Simulation summary

SOGGA run on Hg₂ZnSe₃ (space group P3m1) (remark: without LO-TO splitting) finished: highest optical phonon frequency at Γ = 216 cm^-1
PBEsol run on VAu (space group P4/mmm) (remark: without LO-TO splitting) finished: highest optical phonon frequency at Γ = 235 cm^-1
PET-MAD-S 1.6 (machine-learned potential) run on Sn₄Se₃Te (space group R3̄m) (remark: without LO-TO splitting) finished: highest optical phonon frequency at Γ = 162 cm^-1
r2SCAN run on Si4GeSn3 (space group Pmm2), at 0.5 GPa (remark: without LO-TO splitting) finished: highest optical phonon frequency at Γ = 434 cm^-1
HSE06 run on Ca₂AuBi (space group Fm3̄m) (remark: without LO-TO splitting) finished: highest optical phonon frequency at Γ = 172 cm^-1
PBEsol run on CaRu₂O₆ (space group P3̄1m) (remark: without LO-TO splitting) finished: highest optical phonon frequency at Γ = 634 cm^-1
PBEsol run on InAl₃P₂As₂ (space group Amm2), +1.2% axial strain in the [100] direction (remark: without LO-TO splitting) finished: highest optical phonon frequency at Γ = 399 cm^-1
rVV10 run on Ca2LaN2 (space group R-3m) (remark: without LO-TO splitting) finished: highest optical phonon frequency at Γ = 471 cm^-1
r2SCAN run on CaPtSiGe2 (space group I4mm), +2.4% biaxial strain in the (110) plane, other dimensions held (remark: without LO-TO splitting) finished: highest optical phonon frequency at Γ = 346 cm^-1
r2SCAN run on MgZr₂Au₃ (space group P4/mmm), same cell size and shape as MgTi₂Au₃ (remark: without LO-TO splitting) finished: highest optical phonon frequency at Γ = 299 cm^-1
MACE-MPA-0 (machine-learned potential) run on In2Ga3P3Se3 (space group Pmm2) (remark: without LO-TO splitting) finished: highest optical phonon frequency at Γ = 341 cm^-1
r2SCAN run on TaNi (space group Cmcm) (remark: without LO-TO splitting) finished: highest optical phonon frequency at Γ = 289 cm^-1
r2SCAN+D3(BJ) run on CsLiZnSe₂ (space group I4̄m2), same cell size and shape as CsLiZnS₂ (remark: without LO-TO splitting) finished: highest optical phonon frequency at Γ = 422 cm^-1
PBEsol run on sphalerite-type CdSe, -1.5% axial strain in the [110] direction (remark: without LO-TO splitting) finished: highest optical phonon frequency at Γ = 170 cm^-1 [experiment: unstrained CdSe (zincblende, F-43m): zone-centre TO phonon = 169 cm⁻¹ (300 K)]
MACE-MPA-0 (machine-learned potential) run on pyrochlore Lu₂V₂O₇ (space group Fd3̄m), at a pressure of 3 GPa (remark: without LO-TO splitting) finished: highest optical phonon frequency at Γ = 660 cm^-1
SevenNet-0 (machine-learned potential) run on TiTaMo6 (space group Amm2) (remark: without LO-TO splitting) finished: highest optical phonon frequency at Γ = 206 cm^-1